First-principles data

| Compound | Symmetry | Case | Functional | Remark | Result |
|---|---|---|---|---|---|
| amorphous indium zinc oxide with an atomic In:Zn ratio of 1:3 | - | O atom (neighbours Zn at 2.04 Å (which has 4 O), Zn at 2.04 Å (5 O), In at 2.14 Å (6 O), In at 2.16 Å (6 O)), quenched structure 3, no defects, broadening of 1 eV, energy axis shifted so the ZnO peak matches experiment | r2SCAN with half a core hole | such values missed their lab check; a learned potential made the glass | E_onset (O K-edge, σ = 0.25 Mb) 531.77 eV; centroid energy of the O K-edge absorption spectrum between 528 and 548 eV 538.58 eV; photon energy at the only peak of the oxygen K-edge X-ray absorption spectrum 536.6 eV |
| an extra Y atom in amorphous Ta4N5 | - | relaxed from the largest voids, mean over sites | PBEsol on r2SCAN geometries | not checked against measurements; a learned potential made the glass; the glass settled further at some sites | insertion energy relative to bulk Y -2.29 eV |
| P in place of one Rh atom in the top plane of the Rh(100) surface | - | - | BEEF-vdW on rescaled rev-vdW-DF2 geometries | the same calculation in rev-vdW-DF2 missed its lab check on pure metals | E_subst for P replacing Rh, with μ(P) = E(PH₃, gas) − (3/2)E(H₂, gas) and μ(Rh) = E(solid Rh) per atom -1.63 eV; segregation energy E_seg with respect to the same type of site at a depth of 3.7 Å (negative if this site is favoured) -1.42 eV |
| wurtzite ZnO | P63mc | Sn on Zn's site, charge +1, spin 1/2, about C3v symmetry, nucleus: Sn with 4 O at 2.01 to 2.02 Å, part of the defect and with the most spin | PBEsol on HSE06 geometries | probably depends on the cell's size; the isotropic part lacks core polarization | ¹¹⁹Sn isotropic hyperfine parameter -5030 MHz; axial component b of the tin-119 hyperfine tensor (A∥ = A_iso + 2b) -0.16 MHz |
| tetragonal perovskite lead titanium oxide | - | As_Pb center | DD-RSH-CAM | a lower state may be missing; this method missed its lab check on levels | zero-phonon line for hole capture in charge state 0 2.81 eV; dFC (hole capture, initial charge state 0) 1.13 eV; mean energy of the phonons coupled to hole capture by a centre of charge 0 77 meV; lower bound on the HR factor for hole capture at charge 0 14.7; classical activation energy for non-radiative capture of a hole by the defect with charge 0 0.63 eV; emission maximum assuming radiative hole capture by a center of charge 0 1.68 eV |
| RhAl-on-RhAl(110) ALD (thermal, Al/Rh-terminated starting surface, [RhCl(CO)₂]2 → AlCl₃ → H₂) | - | doses: 10 Pa for 2 s then 100 Pa for 10 s then 100 Pa for 10 s, with 5 s purges | a mean-field microkinetic model on r2SCAN+rVV10//rev-vdW-DF2 (worse than guessing on published processes) | this model missed its lab check; growth from the precursor alone may be false; the model has no sink for the precursor's carbon, so any that stays limits growth; self-limited growth, off the film's composition | net Al atom uptake per ALD cycle at 200 °C 0.00 atoms/nm²; net Rh atom uptake per ALD cycle at 200 °C 1.4 atoms/nm²; net Al atom uptake per ALD cycle at 300 °C 2.9 atoms/nm²; net Rh atom uptake per ALD cycle at 300 °C 4.8 atoms/nm² |
| an O vacancy near the interface of SiO2 on the polar faces of 4H-SiC | - | 0.9 Å into the amorphous SiO2 from interface 1, the Si face, (0001), of 4H-SiC against SiO2, total charge +1, reaction: Si-H-Si → Si-Si + H on a nearby anion | HISS | one path at one site in one model; the products have a lower arrangement; not checked against measurements | reverse reaction barrier 1.63 eV; reaction energy ΔEr (EFS − EIS) 1.00 eV |
| Si(001)-2×1 surface without adsorbates | - | band of the Si-H stretch of SiH bonded to two Cl and Ge (one mode per cell) at the reacting site after the step SiH2Cl2(g) → SiHCl2* + H* (at the two atoms of one dimer (bare Ge and bare Ge)), A_cell = 2.4 nm² | rev-vdW-DF2 | the product may have lower forms | d_avg of the bonds involved in the stretching mode 1.495 Å |
| bixbyite In2O3 | Ia-3 | F on O's site, charge +1, C1 symmetry | PBEsol at r2SCAN's lattice | - | mean F–In distance (defect F to 2 In neighbours) 2.261 Å |
| aluminium (Al) | #225 | cleavage through a sheet of S on Al sites in the (111) plane, S coverage 3.63 atoms nm⁻² or 1 per 4 primitive 1×1 cells, no net cell charge, cleavage through a 2.30 Å interlayer gap | PBEsol on rescaled r2SCAN geometries | the same calculation in r2SCAN missed its lab check | change in relaxed work of separation per S atom (bulk-to-surface segregation energy, negative if embrittling) -1.26 eV; relative shift of the relaxed separation work from the pure-crystal value -37.0 % |
| alpha-quartz silicon(IV) oxide | #154 | (Mg_Si + V_O) complex, charge +1, spin 1/2, about C1 symmetry, nucleus: Si with 4 O at 1.59 to 1.67 Å, 1.67 Å from the atom with the most spin | DD-PBE0 on HSE06 geometries | HSE06, which gave the structure, may spread the hole too far; the isotropic part lacks core polarization | isotropic part of the ²⁹Si hyperfine tensor 34.9 MHz; anisotropic HF interaction constant b for ²⁹Si (defined by A∥ = a + 2b) -0.81 MHz |
| adsorbed N(CH₃)₂ on Al-terminated Al₃Ta(110) | - | - | rev-vdW-DF2 | - | net charge of the adsorbed species by Bader analysis -0.92 e; Δφ on adsorption at 1.4 nm² per adsorbate -0.26 eV; highest harmonic wavenumber of the adsorbate 2997 cm-1 |
| amorphous InGaZnO4 | - | In atom (neighbours O at 2.06, 2.09, 2.11, 2.17 and 2.18 Å; nearest metal Ga at 2.91 Å; 2.55 Å from the defect) at interstitial H (charge +1; as a hydroxyl; nearest metals In at 2.6 Å, In at 2.6 Å, In at 2.8 Å, Ga at 3.3 Å and In at 3.3 Å) | HSE06 ΔSCF on r2SCAN geometries | not checked against measurements; a learned potential made the glass; without the cell's charged background, about 0.2 eV higher per unit of positive charge | In 3d BE shift vs. mean In BE of the defect-free film 0.11 eV |
| hexagonal lanthanum(III) oxide | - | (Sn_La + V_La) complex, minimum-energy geometry along the jump path | DFT-PBEsol | a rival form or path lies close; depends on the cell's size; not checked against measurements | trace of the relaxation volume tensor for q = -2, EF at the VBM 0.9 Å3; relaxation volume in charge state -2 with the Fermi level at the conduction band minimum 0.2 Å3 |
| Ruddlesden-Popper Sr3Ti2O7 with 2 K for Sr and 2 Ta for Ti in 2 formula units | - | lowest arrangement found, stress-free, space group C2, the ideal Ruddlesden-Popper cell's axes a ≤ b | DFT (LDA) | the same calculation in r2SCAN+rVV10 missed its lab check | soft-mode frequency (E ∥ a) 39 cm-1; soft phonon frequency for polarization along b 39 cm-1; c-axis soft-mode frequency 176 cm-1; ratio of the soft-mode dielectric strength to the ionic permittivity along a 0.13; Δε_soft/ε_ion along b 0.15; relative weight of the soft mode in the phonon part of the permittivity (E ∥ c) 0.10 |
| bare Mo(110) slab | - | C atom (in C8H10O2Ru; bonded to 2 H, C and Ru; one of 2 alike) of reacted tricarbonyl(2,3-dimethylbutadiene)ruthenium (split into C8H10O2Ru (on Mo) and CO (on Mo)), coverage 0.89 × 10¹⁴ cm⁻² | RPBE ΔSCF on r2SCAN+rVV10 geometries | its lab check passed, but had no case like this; other products may be lower | BE(C 1s) relative to the Fermi edge with single-line experimental calibration 283.72 eV |
| gas-phase dissociative electron attachment e⁻ + SH(NEt2) → SH + NEt2⁻ | - | - | CCSD(T)//ωB97X-D3(BJ) | not checked against measurements | thermochemical onset at 0 K 1.77 eV |
| ferroelectric Pca21-phase HfO₂ with uncompensated V_O (3.12% of O sites) | - | +2% biaxially strained single-domain (111) film, Hf₃₂O₆₂ cell, axes 1 and 3 along the long axis and the fluorite-referenced polarization, respectively | DFT (LDA) | not checked against measurements | C11 367 GPa; C22 385 GPa; C33 363 GPa; C23 120 GPa; C13 107 GPa; C12 138 GPa |
| sinoite (disilicon dinitride oxide) | - | (F_O + V_N) complex, charge +1, spin 1/2, about C1 symmetry, nucleus: O with 2 Si at 1.60 to 1.64 Å, 3.82 Å from the atom with the most spin | DFT-HSE06 | this charge is never the stable one | principal component of A(¹⁷O) with the smallest absolute value -45.4 MHz; oxygen-17 hyperfine interaction tensor eigenvalue with the middle absolute value -46.0 MHz; ¹⁷O principal hyperfine coupling constant (largest in magnitude) -62.3 MHz; core correction A1c to the ¹⁷O Fermi-contact hyperfine coupling 3.39 MHz |
| hafnon (hafnium(IV) silicate) | - | P_Si center, -2 charge state, S = 1/2, symmetry close to C1 | DD-PBE0 on HSE06 geometries | this charge is never the stable one | summed spin population Σρ(Hf) 0.05 electrons; summed spin population Σρ(O) 0.39 electrons; summed spin population Σρ(P) 0.52 electrons; summed spin population Σρ(Si) 0.05 electrons |
| amorphous gallium zinc oxide with an atomic Ga:Zn ratio of 1:1 | - | O atom (bonded to 2 Ga and 1 Zn; 2.79 Å from the defect) at an O vacancy holding one H (charge -1; as H on metal; the missing O was bonded to 2 Ga and 2 Zn; nearest metals Ga at 1.3 Å, Zn at 1.8 Å, Zn at 2.1 Å, Zn at 3.2 Å and Zn at 3.4 Å) | DFT-r2SCAN | such values missed their lab check; a learned potential made the glass; metals trap two of the electrons, and in HSE06 such forms are almost never as stable as charge +1; the sign means little, as η is near 1 | ¹⁷O C_Q 4.73 MHz; η (EFG) 0.92 |
| O2 adsorbed on Si-terminated ZrSi2(021) (axes c < a < b) | - | - | r2SCAN+rVV10//rev-vdW-DF2 | the same calculation in rev-vdW-DF2 missed its lab check on binding energies; some starts fell apart, so it may be short-lived | Gibbs free energy change on adsorption (harmonic) at 200 °C and 10 Pa -1.64 eV; Gibbs free energy change on adsorption (harmonic) at 300 °C and 10 Pa -1.40 eV; Gibbs free energy change on adsorption (harmonic) at 400 °C and 10 Pa -1.16 eV |
| (1̄11)-oriented monoclinic ZrO₂ after surface hydroxylation (4.5 × 10¹⁴ OH/cm² in bridging sites) | - | C atom (bonded to 3 H and C) of intact adsorbed EtOH, coverage 0.75 × 10¹⁴ cm⁻² | r2SCAN+rVV10 | a bond of the surface opens | interatomic distance between bonded C and H atoms 1.09 Å; C–C bond length 1.51 Å; height relative to the topmost heavy atom of the surface before adsorption 2.8 Å |
| W(110) (clean surface) | - | (cyclopentadienyl)tris(dimethylamido)hafnium adsorbed on a full inhibitor layer of butanethiol (bound by BuSH → C4H9* + S* + ½ H2; 2.7 per nm²), slab cell with a surface area of 1.48 nm² | transition-state theory on r2SCAN+rVV10 | not checked against measurements; with estimated vibrations | Arrhenius desorption activation energy of the intact molecule at 250 °C 0.80 eV; log10 of the attempt frequency for molecular desorption in s⁻¹ at 250 °C 19.1; log10 of the first-order rate constant for molecular desorption in s⁻¹ at 150 °C 9.5; log10 of the first-order rate constant for molecular desorption in s⁻¹ at 250 °C 11.4; log10 of the first-order rate constant for molecular desorption in s⁻¹ at 350 °C 12.6 |
| SiI₂ adsorbed on C49 TiSi₂(021) with Si termination (a < c < b setting) | - | - | RPBE//rev-vdW-DF2 | the same calculation in rev-vdW-DF2 missed its lab check; an adsorbate has partly split; some starts fell apart, so it may be short-lived | Ead (negative = bound) -1.30 eV; E_form (ref. HI(g), SiH₄(g), H₂(g)) -1.33 eV |
| gas-phase reaction Zr(nPr)(NMe2)3 → Zr(NMe2)3 + nPr | - | - | r2SCAN-D4//PBE0-D3(BJ) | not checked against measurements | ΔH_diss(298 K) of the bond 262.8 kJ/mol |
| In-Ga-Zn oxide (amorphous, 10:1:1 metal atomic ratio) | - | O atom (bonded to 3 In at 2.04 to 2.06 Å), defect-free, melt-quenched sample 4 | r2SCAN with semicore states | such values missed their lab check; a learned potential made the glass | ¹⁷O C_Q 3.96 MHz |
| gas-phase reaction MnCl3 → MnCl2 + Cl | - | - | a collision-limit estimate on ωB97M(2)//PBE0-D3(BJ) | not checked against measurements | log10 of an upper bound on the high-pressure rate constant in s⁻¹ at 200 °C -3.5; log10 of an upper bound on the high-pressure rate constant in s⁻¹ at 300 °C -0.2; log10 of an upper bound on the high-pressure rate constant in s⁻¹ at 400 °C 2.1 |
| Si-Si bond cleavage in Si(SiH₃)₂(OH)-SiH₃ (a cluster model of silicon) by F⁻ in aqueous solution | - | with 4 extra explicit water molecules and 1 M etchant, via an associative route | ωB97M-V/C-PCM//B3LYP-D4 | this method missed its lab check | G(reactant complex) − G(separated reactants) at 25 °C 17.5 kJ/mol; Gibbs free energy change at 25 °C from the separated reactants to transition state 1 (Si-F bond-forming step) 42.8 kJ/mol; Gibbs free energy of the intermediate (adduct) relative to the separated reactants at 25 °C 30.7 kJ/mol; free energy of the second transition state (Si–Si bond breaking with hydrogen transfer) with respect to the isolated reactants at 25 °C 59.0 kJ/mol; ΔG(separated reactants → product complex) at 25 °C -61.7 kJ/mol |
| gaseous [AlF3]2 | - | name: aluminium trifluoride dimer | r2SCAN-D4//ωB97X-D3(BJ) | not checked against measurements | VEA 0.17 eV; EA (adiabatic, to the rearranged anion) 1.29 eV; vertical electron detachment energy of the rearranged anion 4.13 eV |
| antipolar orthorhombic (Pbca) ZrO2 with La on 6.25% of the cation sites, Al on 6.25% of the cation sites and compensating vacancies on 3.12% of the O sites | - | stress-free, one quasi-random Zr28La2Al2O62 cell | DFT-r2SCAN | not checked against measurements; the polar phase is strongly distorted | E − E_Pca2_1 -0.7 meV per formula unit |
| amorphous Zr₂Al₂O₇ network | - | reaction Zr-O + H2O → Zr-OH + H-O of one molecule with one Zr-O bond, single reaction site picked for a low TS: breaking bond 2.18 Å, first shell of attacked Zr 6 O, first shell of leaving O 3 Zr, angles to the bond at leaving atom 104° and 133° | r2SCAN+rVV10 | a learned potential made the glass; the attacked bond doesn't fully break; a higher saddle may lie on the way | computed band gap Eg at Γ for the transition structure 3.99 eV |